First-principles data

Compound & Space group & System & Method & Remark & Result \\
\hline
monoclinic AgCNS & - & [010], [100] shear strain component = +4.5% & DFT (r2SCAN) & doubtful: it relaxed to a cell whose proportions differ from the given one's by over 8% & energy relative to the unstrained structure 1.719 meV/atom; tangential stress 0.680 GPa \\
CaO$_{6}$Pb$_{2}$Pt & #65 & uniaxial [100] strain of +1.5% & DFT (r2SCAN) & - & energy relative to the unstrained structure 1.767 meV/atom; applied uniaxial stress (σ > 0 for tension) 2.608 GPa \\
high-pressure δ-O$_{5}$V$_{2}$ & - & [001], [010] shear strain component = +4.5% & PET-MAD-S 1.6+D3(BJ) (machine-learned potential) & - & energy relative to the unstrained structure 3.220 meV/atom; tangential stress 2.222 GPa \\
stannite CdCu$_{2}$GeSe$_{4}$ & #121 & uniaxial [100] strain of -0.8% & PET-OMat-S+D3(BJ) (machine-learned potential) & - & energy relative to the unstrained structure 0.130 meV/atom; applied uniaxial stress (σ > 0 for tension) -0.241 GPa \\
Si & #206 & (001)-plane biaxial strain: -1.6% & WC & - & energy relative to the unstrained structure 5.597 meV/atom; average in-plane stress (tensile positive) -3.180 GPa \\
SrHfO3 & R-3 & +2% biaxial strain in the (0001) plane & DFT (r2SCAN) & - & energy relative to the unstrained structure 11.03 meV/atom; average in-plane stress (tensile positive) 5.887 GPa \\
Ga2Te5 & I4/m & -1.2% biaxial strain in the (001) plane & WC & - & energy relative to the unstrained structure 1.346 meV/atom; average in-plane stress (tensile positive) -0.668 GPa \\
AsBiLu$_{2}$O$_{8}$ & #5 & ε$_{biax}$ = +2.4% in the (001) plane, all other strains zero & PET-OMat-S (machine-learned potential) & - & energy relative to the unstrained structure 13.03 meV/atom; average in-plane stress (tensile positive) 6.529 GPa \\
La$_{3}$NOS$_{2}$ & #12 & [100], [010] shear strain component = +2.25% & DFT-PBEsol & - & energy relative to the unstrained structure 1.467 meV/atom; tangential stress 0.938 GPa \\
Br$_{6}$K$_{2}$Th & #162 & uniaxial [11$\bar{2}$0] strain of -1% & rVV10 & - & energy relative to the unstrained structure 0.139 meV/atom; applied uniaxial stress (σ > 0 for tension) -0.114 GPa \\
CdMgP$_{4}$Si$_{2}$ & #82 & (001)-plane biaxial strain: +1.2% & DFT-PBEsol & - & energy relative to the unstrained structure 1.610 meV/atom; average in-plane stress (tensile positive) 1.020 GPa \\
Pd & - & (111)-plane biaxial strain: +0.75% & GFN1-xTB (tight binding) & - & energy relative to the unstrained structure 0.648 meV/atom; average in-plane stress (tensile positive) 0.946 GPa \\